Computed values

When ZnSe (F-43m) is measured, the electron mass is 0.14 m_e (zincblende). At the GGA-PBE level, zinc-blende ZnSe (space group F-43m) shows an average electron effective mass of 0.09 m_e.
According to GGA-PBEsol, GeSi₃O₈ (space group C2) (-2% biaxial strain in the (001) plane) has an average electron effective mass of 0.59 m_e.
According to BLYP, Zn₄MgO₅ (space group R3m) has an average electron effective mass of 0.20 m_e.
According to GGA-PBEsol, Ge₂HfZrO₆ (space group R3m) has an average electron effective mass of 0.69 m_e.
According to GGA-PBEsol, SnK₂GeCl₆ (space group Pm) has an average electron effective mass of 1.33 m_e.
At the GGA-PBE level, TiAl₂SrO₆ (space group P3̄m1) shows an average electron effective mass of 3.43 m_e.
At the GFN1-xTB (tight binding) level, Si₂CN₄ (space group Aea2) (-1% biaxial strain in the (001) plane) shows an average electron effective mass of 1.71 m_e.
According to r²SCAN, ZrGeSi2O8 (space group P3) has an average electron effective mass of 0.64 m_e.
According to GGA-PBE, Zr₃N₂O₃ (space group Cmcm) (-1.2% biaxial strain in the (001) plane) has an average electron effective mass of 0.83 m_e.
At the GGA-PBEsol level, CaLaAlO4 (space group I4mm) shows an average electron effective mass of 0.65 m_e.
At the SCAN level, low kalsilite (AlKSiO₄) shows an average electron effective mass of 0.50 m_e.
According to PW91, defect chalcopyrite cadmium gallium telluride (-2% biaxial strain in the (100) plane) (remark: doubtful) has an average electron effective mass of 0.12 m_e.
According to PBE+D3(BJ), Al₂SnGeO₆ (space group R3) has an average electron effective mass of 0.69 m_e.
At the r2SCAN+D4 level, Mg₄SSeTe₂ (space group P1) shows an average electron effective mass of 0.27 m_e.
At the GGA-PBE level, Al₃ScO₆ (space group R3) shows an average electron effective mass of 2.48 m_e.
According to GGA-PBE, MoZrO₅ (space group Pm) (+1% biaxial strain in the (010) plane, other dimensions held) (remark: doubtful: the k-points may have missed a band edge, or a crossing of bands) has an average electron effective mass of 0.75 m_e.
At the LDA level, ZnMgO₂ (space group Cm) (-1% biaxial strain in the (010) plane) shows an average electron effective mass of 0.26 m_e.
According to GGA-PBE, LaAlTa2O8 (space group C2) (+2% biaxial strain in the (100) plane, other dimensions held) has an average electron effective mass of 1.07 m_e.
At the optB86b-vdW+U level, Cd2SSe (space group R3m) shows an average electron effective mass of 0.07 m_e.
At the GLLB-SC level, a 2D slab of Al₄TeSeS₂ shows an average electron effective mass of 0.49 m_e.
At the r²SCAN level, thallium hexachlorostannate (space group Fm3̄m) (on the lattice of K2SnCl6) shows an average electron effective mass of 0.48 m_e.
At the r2SCAN+rVV10 level, PtHfS₄ (space group P2/m) shows an average electron effective mass of 0.45 m_e.
According to GLLB-SC, Mo₄Se₃Te₅ (space group Pm) (-3% biaxial strain in the (001) plane, other dimensions held) (remark: doubtful) has an average electron effective mass of 0.43 m_e.
At the AM05 level, Ba2SrTi3O9 (space group Cmmm) (+2.4% uniaxial strain along [100]) shows an average electron effective mass of 0.55 m_e.
According to GGA-PBEsol, ZrSi₃O₈ (space group Fmm2) (+3% biaxial strain in the (100) plane) has an average electron effective mass of 0.88 m_e.
According to rev-vdW-DF2, GeBi2Sb2I2 (space group R-3m) (-1.6% biaxial strain in the (0001) plane) (remark: doubtful: the gap is so narrow that the bands may be inverted) has an average electron effective mass of 0.09 m_e.
Experimentally, SnO2 (P42/mnm) has an electron mass of 0.3 m_e (density-of-states). According to GGA-PBE, rutile tin dioxide (space group P4₂/mnm) has an average electron effective mass of 0.16 m_e.
According to GGA-PBEsol, Ag₃AsO₃ (space group R3c) (+1% biaxial strain in the (0001) plane) (remark: doubtful: the k-points may have missed a band edge, or a crossing of bands) has an average electron effective mass of 1.44 m_e.
According to GGA-PBEsol, cesium magnesium chloride (space group R3̄m) has an average electron effective mass of 0.40 m_e.
According to GGA-PBE, LiC (space group Immm) (-1% biaxial strain in the (001) plane) has an average electron effective mass of 0.59 m_e.
According to GGA-PBEsol, GeTiO₄ (space group P312) (-1% biaxial strain in the (0001) plane) has an average electron effective mass of 1.78 m_e.
At the LAK level, Al₃YLa₂O₉ (space group P4/mmm) (-0.75% biaxial strain in the (001) plane) shows an average electron effective mass of 0.51 m_e.